Formula	Symmetry	Case	Functional	Remark	Result
SiO2-capped Si0.75Ge0.25(001) pseudomorphically strained to silicon	-	Ge atom (bonded to 4 Si at 2.41 to 2.70 Å; 2.1 Å from the defect's centre; 6.6 Å into the Si0.75Ge0.25 from the interface) at a Ge vacancy (charge -2; 7.7 Å into the Si0.75Ge0.25 from the interface) in a stack	PBEsol ΔSCF on HSE06 geometries	atoms' shifts narrowly missed their lab check; one small model of the interface; the alloy is an ordered stand-in	Ge 2p core-level shift relative to the mean binding energy inside defect-free Si0.75Ge0.25 -0.88 eV; initial-state term of the Ge 2p XPS chemical shift, measured from the mean peak position within the Si0.75Ge0.25 layer of the defect-free model -0.82 eV; final-state shift ΔE_fin(Ge 2p) relative to the defect-free Si0.75Ge0.25 interior mean -0.06 eV
a free-standing (001) film of 6 cation layers cut from tetragonal (P42/nmc) Hf0.5Zr0.5O2	-	indexed on a 3.6 × 3.6 × 5.2 Å cell, Hf and Zr in alternate planes, with 4 H2O taken up on each face per 26 Å² cell	HSE06 on r2SCAN+rVV10 geometries	not checked against measurements; it may have no barrier to the lower form; some molecules are loosely bound and turn easily; sensitive to the arrangement of H; only metastable; the k-mesh can miss a band edge	electron affinity χ referenced to the bulk CBM on the side with the higher vacuum level 2.38 eV; electron affinity (EA) based on the bulk conduction band edge, on the side where the vacuum level is lower 2.30 eV
amorphous InGaZnO4 quenched at 3 K/ps	-	Ga atom (neighbours O at 1.85, 1.88, 1.92, 1.94 and 2.23 Å; nearest metal Zn at 2.91 Å; 2.34 Å from the defect) at an O vacancy (charge +2; the missing O was bonded to 2 In and 1 Ga; nearest metals Ga at 2.3 Å, In at 2.5 Å, Zn at 2.6 Å, In at 2.9 Å and Zn at 3.2 Å)	r2SCAN ΔSCF	not checked against measurements; a learned potential made the glass; includes a lasting rearrangement of the glass; without the cell's charged background, about 0.2 eV higher per unit of positive charge	ΔE_B(Ga 2p) with respect to the pristine-film Ga average 0.34 eV
surface reaction MoF6* + SiH3* → MoF5* + SiH3F* on the mixed Mo/Si-terminated (110) surface of tetragonal MoSi2	-	-	harmonic transition-state theory on rev-vdW-DF2	this method missed its lab check on barriers; only an estimate, as no saddle converged	log10 of the site-normalized forward rate constant in s⁻¹ at unit coverages, 200 °C 11.6; log10 of the site-normalized forward rate constant in s⁻¹ at unit coverages, 300 °C 11.8; log10 of the site-normalized forward rate constant in s⁻¹ at unit coverages, 400 °C 11.9; log₁₀(k_−1/s⁻¹), reverse step, per site with θ = 1 for each reacting adsorbate, T = 300 °C -6.6
initially clean Cu2O(111) with 2.4 adsorbed HCl molecules per nm²	-	1.24 nm² surface cell	r2SCAN+rVV10	a rebuilt layer, which a real surface needn't reach	ΔE_vac vs. the unmodified surface (referenced to the potential deep in the slab) -0.25 eV
N dangling bond (backed by two Si) with added CH3 near the interface of Si4O5N2 on Si(001)	-	in the amorphous Si4O5N2, 4.5 Å away from interface 2	HSE	one site in one model; the site was built around H, so may be tight; a lower structure may be missing; not checked against measurements	CH3-radical binding energy (bound if >0), q = 0 before and after binding 3.63 eV; ΔE_b (positive if bound) relative to a free CH3 radical for E_F = E_VBM(Si) 3.29 eV; binding energy (positive if bound) relative to a free CH3 radical, Fermi level at mid-gap of Si 2.72 eV; E_b relative to an isolated CH3 radical (positive if bound), E_F at the conduction-band minimum of Si 2.16 eV
gallium(III) phosphide	F-43m	O_P at the P core of the Lomer edge dislocation, Burgers vector 1/2⟨110⟩, line along ⟨110⟩, glide plane (001), core structure: 5/7 ring, one defect per 15.4 Å of line	HSE06 on r2SCAN geometries	not checked against measurements; includes the potential of a charged line, which depends on the cell; the crystal between the cell's cores is strongly sheared	(+1/-1) transition level above the bulk valence band maximum for the defect at the dislocation core 1.05 eV
a-In–Ga–Zn–O with cation ratio In:Ga:Zn = 3:1:2	-	O atom (neighbours Ga at 1.83 Å (which has 4 O), Ga at 1.96 Å (4 O), In at 2.16 Å (4 O); 2.37 Å from the defect) at interstitial H (charge -1; as H on metal; nearest metals Ga at 1.7 Å, In at 1.9 Å, In at 2.3 Å, Zn at 3.2 Å and Ga at 3.5 Å)	HSE06 ΔSCF on r2SCAN geometries	not checked against measurements; a learned potential made the glass; usually not the lowest form at this charge; without the cell's charged background, about 0.2 eV higher per unit of positive charge	ΔE_B(O 1s) with respect to the pristine-film O average 0.32 eV